DFT results

With a mean-field microkinetic model on RPBE//rev-vdW-DF2 (worse than guessing on published processes), we obtain for thermal ALD of Mo on Mo(110) from Mo(CH2CHCH2)Cp(CO)2, then O2, then NH3 (doses: 10 Pa for 2 s then 100 Pa for 10 s then 100 Pa for 10 s, with 5 s purges) (remark: this model missed its lab check; the precursor already loosens a ligand as it lands; the model has no sink for the precursor's carbon, so any that stays limits growth; saturation is unsure, as dense layers rebuild the surface; self-limited growth, with solid Mo4O11 favoured) a net Mo growth per cycle (300 °C) of 1.1 atoms/nm².